Computed values

compound; symmetry; observed; functional; result
Cr2O3; R-3c; refractive index = 2.55 (hexagonal), electronic permittivity = 6.5 (from n squared); r2SCAN+U shifted to the HSE06 gap; "static index of refraction (electronic only) 2.26; ε_∞ 5.11; index of refraction at 589 nm 2.33; zero-frequency electronic birefringence Δn(0) 0.029; Δn at 589 nm 0.036; Abbe coefficient 25"
NbHSeS; R3m; -; r2SCAN+rVV10 shifted to the HSE06 gap; "static index of refraction (electronic only) 3.22; ε_∞ 10.4; index of refraction at 589 nm 3.61; zero-frequency electronic birefringence Δn(0) 0.351; Δn at 589 nm 0.503; optical absorption edge at 1 μm⁻¹ (direct transitions only) 2.65 eV"
monoclinic Tl3Ce2NdS6; #12; -; r2SCAN+rVV10 shifted to the HSE06 gap; "static index of refraction (electronic only) 2.35; ε_∞ 5.52; index of refraction at 589 nm 2.45; zero-frequency electronic birefringence Δn(0) 0.002; Δn at 589 nm 0.004; optical absorption edge at 1 μm⁻¹ (direct transitions only) 2.80 eV"
BaGa2O4; Cmc21; -; r2SCAN shifted to the HSE06 gap; "static index of refraction (electronic only) 1.77; ε_∞ 3.14; index of refraction at 589 nm 1.80; zero-frequency electronic birefringence Δn(0) 0.020; Δn at 589 nm 0.021; Abbe coefficient 43"